First-principles data

RuPt4NiGe4 (Amm2, no. 38), v(Ge)^0 (next to 6 Pt and 1 Ru), 30-atom host supercell, chemical potentials taken from the elemental phases | r2SCAN | defect formation energy 2.46 eV
La3Ni8Au (Cm), neutral La vacancy (next to 3 Au, 1 La and 12 Ni), 36-atom cell, from the pure elements | r2SCAN (remark: doubtful: a label or description may not fit the structure that was computed) | defect formation energy 1.27 eV
WTiMo2S8 (Imm2, no. 44), v(Mo)^0, 24-atom host supercell, chemical potentials taken from the elemental phases | rVV10 (remark: doubtful: the cell, or its vacuum, may be too small for this result) | defect formation energy 5.63 eV
CaIrNi (C2/m), neutral Ni vacancy, 36-atom cell, from the pure elements | HSE06 (remark: doubtful: it includes the strain energy of another functional's geometry) | defect formation energy 1.34 eV
ZrCuSn (P31m, no. 157), v(Sn)^0 (6-fold site), 27-atom host supercell, chemical potentials taken from the elemental phases | PET-MAD-S 1.6 (machine-learned potential) | defect formation energy 2.05 eV
MgLaRh4 (F-43m), neutral Rh-on-La antisite, 24-atom cell, from the pure elements | r2SCAN | defect formation energy 2.74 eV
A15 Nb3Bi, v(Nb)^0, 32-atom supercell, Bi-rich conditions | PET-MAD-S 1.6 (machine-learned potential) | defect formation energy 1.89 eV
Mg3CdZn2Te6 (Cm, no. 8), v(Mg)^0 (site 1 of 3), 36-atom host supercell, chemical potentials taken from the elemental phases | PBEsol | defect formation energy 3.57 eV
ordered Sn0.0625Ge0.75Si0.1875 (P3m1, no. 156), Sn(Ge)^0 (site 3 of 12), 64-atom host supercell, chemical potentials taken from the elemental phases | PET-OMat-S (machine-learned potential) | defect formation energy 0.23 eV
MgPd14In (P4/mmm), neutral H interstitial, 32-atom cell, from the pure elements | PET-OMat-S (machine-learned potential) | defect formation energy -0.27 eV
BaHAt (P4/nmm, no. 129), v(Ba)^0, 24-atom host supercell, chemical potentials taken from the elemental phases | r2SCAN+rVV10 (remark: doubtful: it includes the strain energy of another functional's geometry) | defect formation energy 7.41 eV
HfV3Ga2N2 (P3m1, no. 156), neutral vanadium-on-Hf antisite, 32-atom host supercell, chemical potentials taken from the elemental phases | LDA (remark: doubtful: it includes the strain energy of another functional's geometry) | defect formation energy 0.68 eV
Sr6Ga5N (R-3c, no. 167), v(Sr)^0, 24-atom host supercell, chemical potentials taken from the elemental phases | LDA (remark: doubtful: it includes the strain energy of another functional's geometry) | defect formation energy 1.97 eV
Rb2As3 (Fmmm, no. 69), As(i)^0, 30-atom supercell, As-rich conditions | PBEsol | defect formation energy 1.06 eV
CdHg5Te6 (P1, no. 1), Hg(Te)^0 (site 6 of 6), 24-atom host supercell, chemical potentials taken from the elemental phases | rVV10 (remark: doubtful: it includes the strain energy of another functional's geometry) | defect formation energy 1.11 eV
ordered Hf1.5Zr0.5N (P-3m1, no. 164), N(i)^0, 36-atom host supercell, chemical potentials taken from the elemental phases | r2SCAN (remark: doubtful) | defect formation energy -3.61 eV
Ta10Nb3 (P-1, no. 2), v(Ta)^0 (next to 8 Ta), 26-atom supercell, Ta-rich conditions | optB88-vdW (remark: doubtful: it includes the strain energy of another functional's geometry) | defect formation energy 2.85 eV
Ba2Sr7 (P-31m, no. 162), Sr(Ba)^0, 27-atom supercell, Ba-rich conditions | SevenNet-l3i5+D3(BJ) (machine-learned potential) | defect formation energy 0.06 eV
ordered Sr0.5Ca0.5AgAs (P-3m1, no. 164), As(i)^0, 24-atom host supercell, chemical potentials taken from the elemental phases | LDA (remark: doubtful: it includes the strain energy of another functional's geometry) | defect formation energy 1.14 eV
Ca2Ni4ZnP3 (P-4m2, no. 115), v(Ca)^0, 30-atom host supercell, chemical potentials taken from the elemental phases | PBEsol | defect formation energy 3.45 eV
Ti2CN (P-1), neutral N-on-C antisite (site 1 of 2), 24-atom cell, from the pure elements | PBEsol | defect formation energy -1.94 eV
HgZnSe2 (P1), neutral Se vacancy (site 3 of 4), 32-atom cell, from the pure elements | LDA (remark: doubtful: it includes the strain energy of another functional's geometry) | defect formation energy 2.16 eV
Hf3AlCN (P-3m1), neutral Hf interstitial, 48-atom cell, from the pure elements | r2SCAN+SOC (remark: doubtful: it includes the strain energy of another functional's geometry) | defect formation energy 1.96 eV
La3ScPd12 (P4/mmm, no. 123), v(Pd)^0 (site 3 of 5), 32-atom host supercell, chemical potentials taken from the elemental phases | MACE-MPA-0 (machine-learned potential) | defect formation energy 1.35 eV
CaCu3S3 (R-3, no. 148), S(i)^0, 28-atom host supercell, chemical potentials taken from the elemental phases | r2SCAN+rVV10 (remark: doubtful: it includes the strain energy of another functional's geometry) | defect formation energy 1.08 eV
Zn3Al2O6 (R3m, no. 160), v(Zn)^0 (site 1 of 3), 44-atom host supercell, chemical potentials taken from the elemental phases | r2SCAN+rVV10 (remark: doubtful: it includes the strain energy of another functional's geometry) | defect formation energy 6.20 eV
L21 TiMn2Al, Ti(Al)^0, 32-atom host supercell, chemical potentials taken from the elemental phases | r2SCAN+rVV10 (remark: doubtful) | defect formation energy 0.80 eV
ordered Mg0.2Cd0.8S (I-4m2, no. 119), Cd(i)^0, 30-atom host supercell, chemical potentials taken from the elemental phases | optB88-vdW (remark: doubtful: it includes the strain energy of another functional's geometry) | defect formation energy 3.10 eV
HfPdCu (P4/nmm), neutral H interstitial, 24-atom cell, from the pure elements | BEEF-vdW (remark: doubtful: it includes the strain energy of another functional's geometry) | defect formation energy 0.65 eV
Pt3Au (R-3m), neutral C interstitial, 36-atom cell, Pt-rich | HSE06 (remark: doubtful: it includes the strain energy of another functional's geometry) | defect formation energy 1.35 eV
Ba2PdCuP2 (P-6m2, no. 187), O(i)^0, 24-atom host supercell, chemical potentials taken from the elemental phases | MACE-MPA-0 (machine-learned potential) | defect formation energy -3.06 eV
Nb3Ru7Ir2 (P-4m2, no. 115), v(Nb)^0 (next to 4 Ir and 8 Ru), 48-atom host supercell, chemical potentials taken from the elemental phases | HSE06 (remark: doubtful: it includes the strain energy of another functional's geometry) | defect formation energy 5.67 eV